Relaxed structures from a DFT study of Ir on Mg's site in MgZnO2 (Pmc21)

They can include metastable forms and reference structures, such as a clean host or a free molecule. Learned potentials proposed many of the starting structures, and made any amorphous part.

A periodic cell (IrMg15O32Zn16, charge +2, net moment 1 μB), relaxed in HSE06 with forces of up to 0.52 eV/Å left:
64
Lattice="-6.5291 5.614 5.1527 -6.5291 5.614 -5.1527 -6.5291 -5.614 5.1527" pbc="T T T"
Mg -6.528 4.483 -2.557
Mg -9.786 4.66 -2.56
O -8.181 3.734 -1.949
O -4.875 3.733 -1.949
O -9.775 6.535 -1.945
Zn -11.456 3.886 -0.055
Zn -11.288 9.267 -0.071
Mg -9.789 0.959 -0.022
Mg -6.528 0.981 0.006
Mg -3.268 0.959 -0.022
Zn -8.168 3.74 0.039
Zn -4.888 3.74 0.039
Mg -13.057 6.609 0.029
Mg -9.77 6.557 0.043
Ir -13.057 0.824 0.397
O -8.185 1.86 0.601
O -4.872 1.86 0.601
O -11.51 1.956 0.568
O -13.057 4.74 0.636
O -9.807 4.682 0.612
O -6.528 4.729 0.618
O -11.399 7.468 0.614
O -13.057 10.138 0.569
Mg -9.8 -0.954 2.592
Mg -6.528 -0.922 2.562
O -13.057 0.86 2.609
Zn -8.152 1.845 2.579
Zn -4.904 1.844 2.579
Zn -14.778 1.943 2.628
Zn -11.337 1.943 2.628
Mg -6.528 4.636 2.627
Mg -16.313 4.669 2.577
Mg -13.057 4.686 2.612
Mg -9.802 4.669 2.577
Zn -14.708 7.467 2.602
Zn -11.406 7.467 2.602
O -8.146 -1.855 3.144
O -4.91 -1.855 3.144
O -8.179 3.737 3.143
O -4.877 3.737 3.143
O -9.811 0.921 3.208
O -6.528 0.93 3.208
O -14.685 3.765 3.211
O -11.429 3.765 3.211
O -16.355 6.533 3.181
O -9.759 6.533 3.181
O -13.057 6.559 3.189
Zn -8.13 -1.728 5.097
Zn -8.297 3.653 5.082
Mg -13.057 0.95 5.162
Mg -9.816 0.943 5.195
Zn -14.679 3.772 5.209
Zn -11.436 3.772 5.209
O -8.076 -3.658 5.721
O -9.779 -0.932 5.765
O -14.648 1.858 5.769
O -11.467 1.858 5.769
O -8.186 1.855 5.767
O -16.344 4.722 5.771
O -13.057 4.725 5.757
O -9.771 4.722 5.77
Zn -14.663 1.87 7.793
Zn -11.452 1.87 7.793
O -13.057 0.855 8.64

A periodic cell (IrMg15O32Zn16, charge +1, net moment 2 μB), relaxed in HSE06 with forces of up to 0.11 eV/Å left:
64
Lattice="-6.5291 5.614 5.1527 -6.5291 5.614 -5.1527 -6.5291 -5.614 5.1527" pbc="T T T"
Mg -6.513 4.529 -2.59
Mg -9.78 4.655 -2.574
O -8.162 3.74 -1.972
O -4.872 3.741 -1.961
O -9.804 6.528 -1.958
Zn -11.286 9.284 -0.076
Mg -9.762 0.946 -0.032
Mg -6.523 0.967 -0.018
Mg -3.292 0.953 -0.038
Zn -8.152 3.74 0.022
Zn -11.422 3.799 -0.038
Zn -4.891 3.751 0.028
Mg -13.048 6.596 0.013
Mg -9.768 6.552 0.022
Ir -13.181 0.859 0.376
O -11.334 1.928 0.586
O -8.15 1.858 0.587
O -4.897 1.865 0.583
O -13.042 4.718 0.606
O -9.782 4.689 0.602
O -6.526 4.75 0.6
O -11.391 7.458 0.594
O -12.974 10.097 0.576
Mg -9.795 -0.946 2.575
Mg -6.516 -0.929 2.559
Zn -11.338 1.923 2.561
Zn -8.154 1.855 2.569
Zn -4.914 1.857 2.562
Zn -14.814 1.955 2.598
Mg -13.047 4.67 2.581
Mg -9.793 4.656 2.568
Mg -6.528 4.676 2.61
Zn -14.703 7.475 2.579
Zn -11.411 7.479 2.577
O -13.094 0.895 2.764
O -8.146 -1.851 3.121
O -4.901 -1.863 3.139
O -8.16 3.745 3.14
O -4.878 3.752 3.118
O -9.797 0.921 3.203
O -6.53 0.926 3.193
O -14.685 3.784 3.193
O -11.424 3.757 3.193
O -16.349 6.538 3.158
O -13.055 6.546 3.163
O -9.776 6.528 3.156
Mg -13.06 0.953 5.022
Zn -8.152 -1.724 5.083
Zn -8.206 3.703 5.102
Mg -9.818 0.978 5.18
Zn -11.421 3.747 5.187
Zn -14.655 3.755 5.188
O -8.273 -3.583 5.734
O -9.796 -0.89 5.748
O -14.641 1.846 5.735
O -8.172 1.86 5.748
O -13.037 4.718 5.749
O -11.487 1.847 5.76
O -16.298 4.702 5.755
O -9.769 4.706 5.755
Mg -9.783 -0.936 7.708
Zn -14.678 1.871 7.752
Zn -11.473 1.859 7.787
O -13.107 0.894 8.627

A periodic cell (IrMg15O32Zn16, net moment 3 μB), relaxed in HSE06 with forces of up to 0.13 eV/Å left:
64
Lattice="-6.5291 5.614 5.1527 -6.5291 5.614 -5.1527 -6.5291 -5.614 5.1527" pbc="T T T"
Mg -9.777 4.665 -2.579
Mg -6.51 4.646 -2.52
O -4.871 3.747 -1.97
O -8.157 3.75 -1.985
O -9.786 6.533 -1.973
Mg -9.803 0.953 -0.01
Mg -6.535 0.963 -0.014
Mg -3.283 0.957 -0.019
Zn -8.161 3.732 0.002
Zn -4.882 3.74 0.013
Zn -11.43 3.765 -0.012
Mg -9.774 6.55 -0.001
Mg -13.048 6.592 -0.004
Zn -11.328 9.3 -0.038
O -11.389 1.907 0.606
O -8.166 1.851 0.581
O -4.907 1.856 0.582
O -13.048 4.724 0.6
O -9.782 4.69 0.602
O -6.527 4.68 0.594
O -11.396 7.445 0.586
O -13 10.071 0.66
Mg -9.792 -0.944 2.572
Mg -6.514 -0.942 2.568
Zn -14.685 1.893 2.639
Zn -11.439 1.877 2.584
Zn -8.163 1.859 2.564
Zn -4.887 1.859 2.562
Mg -6.521 4.645 2.571
Mg -13.047 4.675 2.571
Mg -9.784 4.66 2.571
Zn -14.688 7.487 2.568
Zn -11.418 7.49 2.57
O -8.151 -1.84 3.148
O -4.875 3.746 3.144
O -4.884 -1.841 3.159
O -13.059 0.918 3.216
O -9.799 0.925 3.171
O -6.524 0.928 3.176
O -8.155 3.742 3.154
O -14.678 3.782 3.176
O -11.42 3.765 3.162
O -16.316 6.541 3.176
O -13.052 6.546 3.168
O -9.789 6.535 3.169
Zn -8.159 -1.764 5.121
Mg -9.807 0.973 5.14
Zn -8.193 3.715 5.129
Zn -11.423 3.758 5.146
Mg -13.052 0.957 5.199
Zn -14.666 3.761 5.16
Ir -6.704 -4.799 5.259
O -8.169 1.846 5.735
O -14.694 1.878 5.729
O -11.419 1.887 5.736
O -8.303 -3.595 5.797
O -9.806 -0.883 5.752
O -16.306 4.701 5.755
O -13.042 4.714 5.753
O -9.782 4.704 5.753
Mg -9.781 -0.94 7.717
Zn -14.7 1.888 7.724
Zn -11.405 1.892 7.733
O -13.048 0.928 8.193

A periodic cell (IrMg15O32Zn16, charge -1), relaxed in HSE06:
64
Lattice="-6.5291 5.614 5.1527 -6.5291 5.614 -5.1527 -6.5291 -5.614 5.1527" pbc="T T T"
Mg -6.557 4.766 -2.519
O -8.181 3.75 -2.021
O -4.922 3.762 -2.047
O -9.809 6.541 -2.016
Mg -9.66 0.899 -0.102
Zn -4.887 3.719 -0.055
Zn -11.434 3.883 -0.081
Mg -9.831 6.639 -0.052
Mg -6.471 0.947 -0.033
Mg -3.242 0.891 -0.035
Zn -8.186 3.732 -0.031
Zn -11.504 9.49 0.016
Ir -12.621 1.2 0.507
O -8.09 1.837 0.55
O -11.479 7.551 0.54
O -4.842 1.838 0.559
O -10.955 2.12 0.603
O -6.522 4.535 0.595
O -13.079 4.742 0.571
O -9.784 4.775 0.556
O -13.207 10.416 0.613
Mg -6.563 -0.966 2.535
Mg -3.273 -0.945 2.545
Zn -8.209 1.853 2.529
Zn -4.901 1.876 2.543
Mg -13.064 4.648 2.543
Mg -9.828 4.642 2.523
Zn -14.667 7.499 2.528
Zn -11.443 7.495 2.524
Mg -9.807 -0.947 2.557
Zn -14.603 1.804 2.633
Mg -6.556 4.608 2.566
Zn -11.533 1.795 2.745
O -4.912 -1.836 3.113
O -6.542 0.916 3.126
O -14.696 3.733 3.103
O -8.207 3.731 3.137
O -16.279 6.498 3.1
O -13.055 6.524 3.147
O -8.183 -1.864 3.179
O -9.798 0.902 3.198
O -11.449 3.743 3.153
O -4.914 3.749 3.18
O -9.84 6.517 3.155
O -13.136 0.883 3.546
Mg -6.548 0.991 5.093
Zn -14.699 3.738 5.094
Zn -11.455 3.704 5.138
Zn -8.229 3.771 5.119
Zn -8.103 -1.989 5.16
Mg -9.772 0.915 5.165
Mg -13.089 0.923 5.537
O -8.12 -3.922 5.745
O -9.756 -0.992 5.718
O -14.801 1.933 5.73
O -11.345 1.87 5.738
O -8.155 1.887 5.702
O -16.318 4.696 5.734
O -13.08 4.693 5.719
O -9.85 4.674 5.74
Mg -9.811 -0.997 7.684
O -13.098 0.902 7.693
Zn -14.747 1.877 7.727
Zn -11.43 1.854 7.781

A periodic cell (IrMg15O32Zn16, charge -2, net moment 1 μB), relaxed in HSE06 with forces of up to 0.18 eV/Å left:
64
Lattice="-6.5291 5.614 5.1527 -6.5291 5.614 -5.1527 -6.5291 -5.614 5.1527" pbc="T T T"
Mg -9.755 4.687 -2.6
Mg -6.507 4.751 -2.46
O -8.15 3.756 -1.968
O -4.854 3.756 -1.964
O -9.765 6.548 -1.973
Zn -11.277 9.311 -0.055
Mg -3.236 0.894 -0.027
Mg -9.786 0.971 0.001
Mg -6.504 0.958 -0.035
Zn -8.157 3.72 0.014
Zn -4.85 3.735 0.013
Zn -11.416 3.764 0.018
Mg -9.752 6.564 -0.013
O -8.121 1.831 0.57
O -4.874 1.836 0.559
O -6.509 4.565 0.632
O -9.748 4.725 0.599
O -13.034 4.798 0.576
O -11.376 7.449 0.569
O -11.237 1.994 0.665
O -12.88 9.988 0.731
Mg -9.783 -0.939 2.548
Mg -6.492 -0.936 2.547
Zn -8.163 1.863 2.546
Zn -4.843 1.859 2.53
Mg -16.283 4.671 2.547
Mg -13.053 4.68 2.536
Zn -14.674 7.521 2.536
Zn -14.552 1.781 2.611
Zn -11.495 1.834 2.565
Mg -9.794 4.649 2.557
Mg -6.524 4.639 2.628
Zn -11.416 7.515 2.551
O -8.137 -1.812 3.127
O -6.499 0.942 3.15
O -14.658 3.741 3.131
O -4.846 3.743 3.13
O -11.444 3.775 3.126
O -9.82 6.526 3.15
O -13.051 6.551 3.146
O -4.868 -1.812 3.186
O -9.768 0.913 3.16
O -8.175 3.725 3.151
O -16.272 6.535 3.182
O -12.965 0.943 3.528
Zn -8.133 -1.702 5.094
Mg -9.78 1.017 5.113
Mg -6.512 1.046 5.118
Zn -14.665 3.732 5.115
Zn -11.498 3.713 5.093
Zn -8.216 3.876 5.155
Mg -13.024 0.944 5.541
Ir -7.118 -5.034 5.61
O -8.373 -3.479 5.722
O -9.792 -0.835 5.743
O -8.153 1.923 5.709
O -16.269 4.714 5.736
O -13.079 4.719 5.735
O -14.746 1.917 5.761
O -11.329 1.92 5.764
O -9.957 4.659 5.765
O -13.014 0.937 7.731
Zn -14.69 1.874 7.806
Zn -11.363 1.918 7.77

A periodic cell (IrMg15O32Zn16, charge -3), relaxed in HSE06 with forces of up to 0.10 eV/Å left:
64
Lattice="-6.5291 5.614 5.1527 -6.5291 5.614 -5.1527 -6.5291 -5.614 5.1527" pbc="T T T"
Mg -9.723 4.709 -2.629
Mg -6.532 4.76 -2.535
O -4.864 3.761 -1.96
O -8.151 3.739 -1.949
O -9.787 6.548 -1.942
Zn -11.234 9.299 -0.067
Mg -6.501 0.949 -0.045
Mg -3.203 0.894 0.005
Mg -9.782 0.959 -0.003
Zn -8.143 3.721 0.027
Zn -4.851 3.74 0.016
Zn -11.41 3.779 0.016
Mg -9.734 6.551 0.008
O -8.116 1.824 0.565
O -4.885 1.836 0.555
O -11.215 2.007 0.646
O -9.736 4.716 0.624
O -13.021 4.831 0.567
O -11.355 7.431 0.577
O -6.507 4.551 0.683
O -12.811 9.935 0.7
Mg -9.791 -0.939 2.544
Mg -6.476 -0.926 2.537
Zn -14.561 1.734 2.539
Zn -11.545 1.805 2.523
Zn -8.171 1.864 2.542
Zn -4.837 1.856 2.521
Mg -13.063 4.672 2.522
Zn -14.674 7.521 2.527
Mg -9.798 4.645 2.584
Zn -11.415 7.522 2.554
Mg -6.521 4.639 2.688
O -8.127 -1.791 3.105
O -9.781 0.917 3.144
O -6.503 0.95 3.149
O -14.656 3.722 3.127
O -4.823 3.737 3.116
O -11.461 3.756 3.104
O -13.054 6.543 3.138
O -4.851 -1.798 3.184
O -8.182 3.713 3.16
O -16.266 6.524 3.18
O -9.832 6.525 3.162
O -12.952 0.919 3.558
Zn -8.127 -1.652 5.075
Mg -9.795 1.046 5.095
Mg -6.509 1.082 5.118
Zn -14.658 3.698 5.109
Zn -11.533 3.692 5.07
Zn -8.207 3.937 5.196
Ir -7.177 -5.048 5.625
Mg -13.026 0.922 5.563
O -8.423 -3.383 5.687
O -9.807 -0.794 5.729
O -8.166 1.934 5.705
O -16.235 4.71 5.735
O -13.094 4.716 5.728
O -14.737 1.903 5.802
O -11.345 1.917 5.782
O -10.039 4.65 5.758
Mg -9.739 -0.953 7.677
O -13 0.937 7.763
Zn -11.355 1.926 7.786
Zn -14.678 1.866 7.881

A periodic cell (IrMg15O32Zn16, charge +1), relaxed in HSE06:
64
Lattice="-6.5291 5.614 5.1527 -6.5291 5.614 -5.1527 -6.5291 -5.614 5.1527" pbc="T T T"
Mg -9.784 4.644 -2.568
Mg -6.493 4.605 -2.632
O -8.125 3.77 -1.99
O -4.882 3.769 -1.962
O -9.85 6.508 -1.933
Mg -9.707 0.864 -0.066
Mg -3.378 0.912 -0.071
Zn -11.264 9.316 -0.071
Mg -6.54 0.952 -0.016
Zn -11.431 3.657 -0.013
Zn -8.132 3.74 0.014
Zn -4.896 3.764 0.032
Mg -9.806 6.509 0.046
Mg -13.037 6.569 0.006
Ir -13.273 1.066 0.418
O -12.842 10.309 0.547
O -11.337 1.673 0.565
O -8.159 1.858 0.586
O -4.936 1.872 0.581
O -9.812 4.618 0.597
O -13.027 4.668 0.598
O -6.527 4.758 0.625
O -11.409 7.477 0.589
Mg -9.785 -0.936 2.576
Mg -6.502 -0.948 2.564
Zn -11.327 1.887 2.553
Zn -8.142 1.876 2.578
Zn -4.935 1.87 2.563
Zn -14.89 1.958 2.642
Mg -9.781 4.634 2.566
Mg -13.037 4.653 2.576
Zn -14.679 7.499 2.568
Zn -11.44 7.506 2.569
Mg -6.516 4.728 2.652
O -13.133 0.97 2.785
O -8.146 -1.853 3.123
O -4.867 3.766 3.113
O -16.324 6.542 3.127
O -9.816 6.515 3.125
O -4.891 -1.89 3.167
O -9.778 0.93 3.216
O -6.535 0.912 3.189
O -11.413 3.724 3.172
O -14.684 3.787 3.187
O -8.133 3.765 3.166
O -13.058 6.531 3.163
Mg -13.063 0.954 5.034
Zn -8.163 -1.734 5.073
Zn -8.097 3.792 5.136
Mg -9.785 1.008 5.19
Zn -14.619 3.718 5.185
Zn -11.396 3.723 5.173
O -8.437 -3.603 5.741
O -9.787 -0.874 5.729
O -14.665 1.813 5.727
O -8.125 1.913 5.737
O -13.007 4.696 5.746
O -11.48 1.838 5.764
O -16.23 4.655 5.763
O -9.757 4.686 5.754
Mg -9.774 -0.934 7.684
Zn -14.716 1.877 7.742
Zn -11.477 1.845 7.794
O -13.151 0.983 8.643

A periodic cell (IrMg15O32Zn16, charge +1), relaxed in HSE06 with forces of up to 0.37 eV/Å left:
64
Lattice="-6.5291 5.614 5.1527 -6.5291 5.614 -5.1527 -6.5291 -5.614 5.1527" pbc="T T T"
Mg -9.781 4.649 -2.57
Mg -6.502 4.585 -2.627
O -8.135 3.762 -1.983
O -4.882 3.763 -1.962
O -9.836 6.514 -1.937
Mg -9.711 0.888 -0.059
Mg -3.363 0.92 -0.063
Zn -11.285 9.301 -0.068
Mg -6.534 0.954 -0.015
Zn -11.419 3.714 -0.025
Zn -8.133 3.741 0.017
Zn -4.899 3.76 0.031
Mg -9.792 6.524 0.041
Mg -13.043 6.569 0.009
Ir -13.237 1.038 0.4
O -11.31 1.769 0.571
O -8.15 1.86 0.588
O -4.929 1.871 0.584
O -9.797 4.643 0.599
O -13.035 4.671 0.599
O -6.527 4.761 0.622
O -11.406 7.462 0.592
O -12.904 10.225 0.553
Mg -9.788 -0.941 2.578
Mg -6.508 -0.944 2.563
Zn -11.32 1.903 2.561
Zn -8.143 1.87 2.576
Zn -4.929 1.866 2.565
Zn -14.866 1.953 2.627
Mg -9.783 4.643 2.565
Mg -13.042 4.656 2.578
Mg -6.519 4.714 2.646
Zn -14.683 7.493 2.571
Zn -11.435 7.499 2.571
O -13.112 0.954 2.769
O -8.146 -1.854 3.124
O -4.87 3.761 3.117
O -16.329 6.539 3.134
O -9.804 6.52 3.132
O -4.892 -1.879 3.157
O -9.779 0.925 3.214
O -6.533 0.914 3.191
O -11.414 3.738 3.178
O -14.685 3.783 3.188
O -8.142 3.76 3.158
O -13.058 6.533 3.165
Mg -13.062 0.956 5.033
Zn -8.168 -1.744 5.08
Zn -8.136 3.751 5.126
Mg -9.796 0.992 5.188
Zn -14.639 3.731 5.186
Zn -11.405 3.732 5.176
O -8.409 -3.609 5.74
O -9.794 -0.883 5.736
O -14.656 1.826 5.729
O -8.142 1.886 5.741
O -13.02 4.7 5.747
O -11.48 1.843 5.758
O -16.261 4.67 5.761
O -9.762 4.69 5.753
Mg -9.776 -0.937 7.691
Zn -14.702 1.875 7.747
Zn -11.466 1.854 7.786
O -13.125 0.969 8.636

A periodic cell (IrMg15O32Zn16, charge +1, net moment 4 μB), relaxed in HSE06 with forces of up to 0.13 eV/Å left:
64
Lattice="-6.5291 5.614 5.1527 -6.5291 5.614 -5.1527 -6.5291 -5.614 5.1527" pbc="T T T"
Mg -9.781 4.676 -2.573
Mg -6.519 4.694 -2.574
O -8.148 3.766 -2.01
O -4.891 3.763 -2.003
O -9.801 6.532 -1.948
Mg -3.321 0.946 0.011
Mg -9.809 0.95 0.005
Mg -6.548 0.969 0.013
Zn -8.171 3.744 -0.025
Zn -4.894 3.746 -0.022
Zn -11.427 3.775 0.003
Mg -13.051 6.595 -0.001
Mg -9.809 6.564 0.017
Zn -11.401 9.37 -0.001
O -11.472 1.867 0.58
O -8.186 1.872 0.588
O -4.913 1.877 0.597
O -13.057 4.715 0.607
O -9.794 4.694 0.607
O -6.53 4.675 0.58
O -11.424 7.497 0.602
O -13.06 10.348 0.577
Mg -6.506 4.543 2.522
Mg -9.793 -0.94 2.577
Mg -6.516 -0.945 2.579
Zn -11.443 1.869 2.597
Zn -8.167 1.865 2.569
Zn -4.893 1.857 2.583
Mg -16.32 4.671 2.577
Mg -13.049 4.679 2.584
Mg -9.783 4.656 2.576
Zn -14.657 7.492 2.579
Zn -11.434 7.494 2.583
Zn -14.69 1.884 2.768
O -8.153 -1.87 3.183
O -4.885 -1.854 3.171
O -13.051 0.93 3.224
O -9.8 0.928 3.164
O -6.534 0.923 3.18
O -8.155 3.749 3.168
O -4.873 3.734 3.174
O -14.683 3.782 3.18
O -11.421 3.755 3.151
O -16.291 6.54 3.189
O -13.042 6.542 3.193
O -9.774 6.54 3.193
Ir -6.781 -4.504 4.901
Mg -9.783 0.972 5.132
Zn -8.181 3.747 5.148
Zn -11.432 3.767 5.134
Zn -8.167 -1.762 5.159
Mg -13.038 0.945 5.194
Zn -14.681 3.783 5.161
O -14.689 1.872 5.726
O -11.406 1.885 5.719
O -8.157 1.875 5.742
O -9.804 -0.899 5.753
O -16.318 4.701 5.765
O -13.051 4.706 5.765
O -9.797 4.705 5.759
O -8.236 -3.696 5.899
Zn -14.77 1.918 7.668
Zn -11.271 1.939 7.663
O -12.93 0.859 8.166

A periodic cell (IrMg15O32Zn16, charge +1, net moment 2 μB), relaxed in HSE06 with forces of up to 0.15 eV/Å left:
64
Lattice="-6.5291 5.614 5.1527 -6.5291 5.614 -5.1527 -6.5291 -5.614 5.1527" pbc="T T T"
Mg -9.788 4.68 -2.574
Mg -6.531 4.688 -2.577
O -8.154 3.77 -2.014
O -4.9 3.766 -2.017
O -9.8 6.538 -1.943
Mg -9.811 0.972 -0.004
Mg -6.538 0.972 0.009
Mg -3.286 0.957 0.021
Zn -4.901 3.745 -0.03
Zn -11.423 3.83 -0.011
Zn -8.173 3.753 -0.026
Mg -9.8 6.588 0.023
Zn -11.402 9.361 -0.014
O -13.129 10.338 0.535
O -11.466 1.937 0.556
O -8.179 1.878 0.577
O -4.898 1.877 0.592
O -13.064 4.726 0.609
O -9.787 4.72 0.606
O -6.53 4.683 0.573
O -11.432 7.503 0.604
Mg -6.512 4.551 2.521
Mg -9.784 -0.955 2.584
Mg -6.525 -0.944 2.584
Zn -11.436 1.889 2.585
Zn -8.171 1.863 2.556
Zn -4.896 1.856 2.578
Mg -13.053 4.684 2.585
Mg -9.792 4.669 2.574
Zn -14.659 7.492 2.58
Zn -11.418 7.49 2.591
Zn -14.688 1.892 2.759
O -8.142 -1.893 3.198
O -4.89 -1.845 3.163
O -13.041 0.928 3.2
O -9.804 0.924 3.155
O -6.538 0.928 3.179
O -8.167 3.747 3.152
O -4.878 3.733 3.173
O -14.689 3.79 3.19
O -11.425 3.766 3.158
O -16.284 6.54 3.184
O -13.036 6.549 3.19
O -9.755 6.546 3.199
Ir -6.709 -4.625 4.988
Mg -9.79 0.954 5.129
Zn -8.253 3.713 5.119
Zn -11.45 3.769 5.141
Zn -8.159 -1.811 5.186
Mg -13.033 0.949 5.173
Mg -6.533 0.984 5.151
Zn -14.696 3.788 5.169
O -9.803 -0.918 5.747
O -14.673 1.878 5.741
O -11.405 1.884 5.717
O -8.17 1.869 5.74
O -16.344 4.717 5.767
O -13.068 4.713 5.77
O -9.813 4.71 5.76
O -8.198 -3.716 5.917
Mg -9.796 -0.94 7.727
Zn -14.702 1.878 7.696
Zn -11.29 1.931 7.675
O -12.89 0.834 8.208

A periodic cell (IrMg15O32Zn16, charge -1, net moment 2 μB), relaxed in HSE06:
64
Lattice="-6.5291 5.614 5.1527 -6.5291 5.614 -5.1527 -6.5291 -5.614 5.1527" pbc="T T T"
Mg -6.541 4.734 -2.457
O -8.189 3.751 -1.99
O -4.893 3.75 -2.006
O -9.791 6.538 -2.024
Zn -11.424 3.886 -0.06
Mg -9.797 6.606 -0.06
Mg -9.789 0.959 -0.048
Mg -6.506 0.965 -0.033
Mg -3.195 0.954 -0.009
Zn -8.179 3.733 -0.009
Zn -4.88 3.716 -0.022
Zn -11.416 9.378 -0.021
Ir -12.678 0.728 0.425
O -8.15 1.838 0.554
O -4.856 1.83 0.557
O -11.236 2.098 0.626
O -6.521 4.563 0.586
O -13.067 4.744 0.571
O -9.773 4.758 0.578
O -11.434 7.481 0.554
O -13.173 10.042 0.692
Mg -9.813 -0.939 2.543
Mg -6.548 -0.947 2.54
Mg -3.262 -0.944 2.538
Zn -8.192 1.858 2.529
Zn -4.889 1.864 2.534
Mg -13.06 4.678 2.539
Mg -9.812 4.672 2.542
Zn -14.683 7.503 2.542
Zn -11.425 7.496 2.541
Zn -14.605 1.84 2.621
Mg -6.535 4.64 2.577
Zn -11.527 1.821 2.666
O -4.904 -1.824 3.128
O -6.537 0.932 3.137
O -8.192 3.739 3.129
O -14.685 3.77 3.114
O -11.443 3.766 3.136
O -16.304 6.535 3.143
O -13.055 6.548 3.148
O -8.178 -1.831 3.164
O -9.807 0.919 3.159
O -4.893 3.735 3.15
O -9.808 6.539 3.176
O -13.103 0.933 3.503
Zn -8.132 -1.899 5.148
Mg -9.803 0.919 5.126
Mg -6.539 0.988 5.108
Zn -8.276 3.677 5.097
Zn -14.684 3.771 5.096
Zn -11.443 3.752 5.118
Mg -13.076 0.957 5.511
O -9.785 -0.947 5.736
O -8.182 1.821 5.713
O -11.337 1.917 5.716
O -14.793 1.952 5.709
O -16.311 4.71 5.727
O -13.063 4.715 5.727
O -9.81 4.706 5.728
O -8.101 -3.758 5.77
Mg -9.8 -0.956 7.703
O -13.088 0.941 7.657
Zn -14.741 1.911 7.711
Zn -11.415 1.884 7.74

A periodic cell (IrMg15O32Zn16, net moment 1 μB), relaxed in HSE06 with forces of up to 0.21 eV/Å left:
64
Lattice="-6.5291 5.614 5.1527 -6.5291 5.614 -5.1527 -6.5291 -5.614 5.1527" pbc="T T T"
Mg -6.55 4.739 -2.454
O -8.184 3.748 -2.019
O -4.905 3.755 -2.044
O -9.813 6.531 -2.001
Mg -9.688 0.934 -0.084
Zn -4.878 3.717 -0.054
Zn -11.402 3.862 -0.075
Mg -3.245 0.913 -0.036
Mg -6.487 0.959 -0.024
Zn -8.178 3.73 -0.033
Mg -9.829 6.602 -0.035
Zn -11.45 9.394 -0.013
Ir -12.806 1.09 0.428
O -6.518 4.554 0.55
O -8.116 1.848 0.562
O -4.845 1.842 0.563
O -11.147 2.014 0.637
O -13.061 4.688 0.573
O -9.782 4.735 0.574
O -11.471 7.512 0.554
O -13.151 10.379 0.649
Mg -6.549 -0.966 2.539
Mg -9.802 -0.946 2.548
Mg -3.271 -0.948 2.54
Zn -8.184 1.855 2.543
Zn -4.904 1.866 2.545
Mg -6.545 4.616 2.526
Mg -9.806 4.653 2.543
Zn -14.669 7.493 2.536
Zn -11.436 7.486 2.543
Mg -13.063 4.66 2.553
Zn -14.641 1.829 2.723
Zn -11.498 1.822 2.784
O -4.903 -1.851 3.127
O -6.536 0.91 3.139
O -8.18 3.737 3.147
O -14.701 3.755 3.115
O -11.439 3.756 3.142
O -16.297 6.523 3.119
O -8.178 -1.865 3.165
O -9.792 0.906 3.181
O -4.915 3.744 3.168
O -13.055 6.531 3.154
O -9.816 6.528 3.159
O -13.099 0.912 3.496
Zn -8.142 -1.905 5.132
Mg -6.539 0.954 5.106
Zn -11.444 3.746 5.133
Zn -8.224 3.738 5.113
Zn -14.705 3.77 5.107
Mg -9.764 0.924 5.15
Mg -13.076 0.94 5.503
O -9.768 -0.969 5.727
O -14.798 1.94 5.692
O -11.335 1.898 5.691
O -8.139 1.874 5.708
O -16.352 4.72 5.725
O -13.074 4.702 5.724
O -9.809 4.691 5.732
O -8.123 -3.855 5.788
Mg -9.814 -0.972 7.695
O -13.083 0.914 7.65
Zn -14.736 1.881 7.694
Zn -11.418 1.866 7.719

A periodic cell (IrMg15O32Zn16, charge +2, net moment 1 μB), relaxed in DD-RSH-CAM with forces of up to 0.38 eV/Å left:
64
Lattice="-6.5291 5.614 5.1527 -6.5291 5.614 -5.1527 -6.5291 -5.614 5.1527" pbc="T T T"
Mg -6.528 4.52 -2.592
Mg -9.775 4.67 -2.56
O -8.162 3.75 -1.958
O -4.895 3.75 -1.958
O -9.762 6.541 -1.948
Zn -11.295 9.262 -0.06
Mg -9.761 0.938 -0.022
Mg -3.296 0.938 -0.022
Mg -6.528 0.969 0.01
Zn -8.164 3.736 0.035
Zn -4.892 3.736 0.035
Zn -11.449 3.891 -0.047
Mg -13.057 6.598 0.024
Mg -9.772 6.556 0.036
Ir -13.061 0.825 0.344
O -11.498 1.942 0.522
O -13.057 10.141 0.537
O -8.178 1.854 0.601
O -4.879 1.855 0.601
O -13.057 4.738 0.64
O -9.795 4.69 0.616
O -11.402 7.455 0.609
O -6.528 4.707 0.667
O -13.057 0.876 2.433
Mg -9.81 -0.944 2.593
Mg -6.528 -0.919 2.562
Zn -8.157 1.845 2.583
Zn -4.899 1.845 2.583
Zn -14.76 1.936 2.601
Zn -11.354 1.936 2.601
Mg -16.314 4.67 2.578
Mg -13.057 4.69 2.611
Mg -9.801 4.67 2.578
Zn -14.698 7.473 2.6
Zn -11.417 7.473 2.6
Mg -6.528 4.625 2.67
O -8.154 -1.833 3.149
O -4.902 -1.833 3.149
O -9.823 0.927 3.204
O -6.528 0.927 3.208
O -8.188 3.735 3.151
O -4.868 3.735 3.151
O -14.683 3.759 3.2
O -11.431 3.759 3.2
O -16.333 6.527 3.193
O -9.782 6.527 3.193
O -13.057 6.554 3.2
Zn -8.137 -1.723 5.105
Zn -8.29 3.648 5.093
Mg -9.813 0.942 5.188
Zn -14.679 3.768 5.2
Zn -11.436 3.768 5.2
Mg -13.057 0.946 5.406
O -8.089 -3.67 5.675
O -9.791 -0.924 5.768
O -8.184 1.841 5.762
O -14.669 1.862 5.796
O -11.445 1.862 5.796
O -16.34 4.714 5.775
O -13.057 4.717 5.762
O -9.775 4.714 5.775
Zn -14.692 1.884 7.83
Zn -11.422 1.884 7.829
O -13.057 0.877 8.589
